DFT results

orthorhombic LaRhGe (space group Pnma) | DFT-r2SCAN | mean atomic volume: 20.4 Å^3/atom
cubic Ag<sub>3</sub>TaS<sub>4</sub> (space group P-43m) | DFT-HSE06 | calculated lowest direct bandgap: 3.30 eV
BaPtP (space group P-6m2) | DFT-r2SCAN | density: 8.30 g/cm³ | energy above the convex hull of competing phases: 73 meV per atom | cohesion energy: 4.89 eV atom⁻¹ | density of states at the Fermi energy: 0.45 per eV per atom
rhombohedral perovskite BiAlO<sub>3</sub> | DFT-HSE06 | E<sub>f</sub>: -2.08 eV atom⁻¹
tetragonal HfPd<sub>2</sub>Au (space group I4/mmm) | DFT-PBE | net spin moment: 0.00 μB/atom
3R-zinc thioindate | r²SCAN+rVV10 | density: 4.42 g/cm³ | energy above the convex hull of competing phases: 79 meV per atom | cohesion energy: 3.50 eV atom⁻¹ [experiment: density 4.38 g/cm³ ((III)a layered polytype)]
orthorhombic BaPtCd (space group Pnma), (101)-oriented surface | DFT-r2SCAN | specific surface energy: 0.55 J/m^2
Si PKA in Si (ε = −1%) | PBEsol with the dimer method | barrier to recombination: 0.845 eV
hexagonal Zr<sub>3</sub>N<sub>4</sub> (trizirconium tetranitride) (space group P6<sub>3</sub>/m) | DFT-r2SCAN | calculated lowest direct bandgap: 1.75 eV [experiment: Zr3N4 (cubic Th3P4 type, I-43d): band gap 1.6 eV (direct; spectroscopy combined with theory, soft X-ray spectroscopy)]
NiPtSn2 (space group P-6m2) | DFT-r2SCAN | mean atomic volume: 18.6 Å^3/atom
PbLu2Se4 (space group Pnma) | DFT-HSE06 | calculated lowest direct bandgap: 2.60 eV
orthorhombic Dy<sub>2</sub>ScNbO<sub>7</sub> (space group Imma) | DFT-r2SCAN | mean atomic volume: 12.5 Å^3/atom
monoclinic Zn<sub>2</sub>P<sub>2</sub>O<sub>7</sub> (dizinc pyrophosphate) (space group P2<sub>1</sub>/c) | DFT-r2SCAN | density: 4.21 g/cm³ | energy above the convex hull of competing phases: 6 meV per atom | cohesion energy: 4.87 eV atom⁻¹ [experiment: Zn2P2O7 (α, C2/c): density 4.1 g/cm³ (directly measured density)]
hexagonal Y<sub>2</sub>Ni<sub>2</sub>I (space group P-6m2) | a learned potential, on slabs that it relaxed and DFT didn't | area-weighted surface energy of the Wulff shape (MLIP-relaxed slabs, no DFT relaxation): 0.82 J/m^2 | percentage area of the dominant form in the equilibrium habit, from slabs optimised with a machine-learned interatomic potential and not DFT: 47 % | flatness of the Wulff polyhedron based on surface slabs relaxed only with a machine-learned force field: 2.27 | Wulff shape elongation (MLIP-relaxed slabs, no DFT relaxation): 1 | sphericity Ψ of the Wulff construction from slabs optimized with a machine-learned interatomic potential and not with DFT: 0.85
orthorhombic PoOBr<sub>2</sub> (space group Cmcm) | r²SCAN+rVV10 | density: 6.03 g/cm³ | cohesion energy: 2.75 eV atom⁻¹
orthorhombic HfP<sub>2</sub>S<sub>6</sub> (space group Fdd2), (110)-oriented surface | r²SCAN+rVV10 | semilocal ionization energy: 6.28 eV | electron affinity at the semilocal level: 3.79 eV